Formula; Space group; System; Functional; Volume [Å³ per atom]
Sn2H4O2SSe; Pc, monoclinic; -; r²SCAN+rVV10; 16
LiFeI4; P2/m, monoclinic; spins alternating (100) planes; r²SCAN+rVV10; 32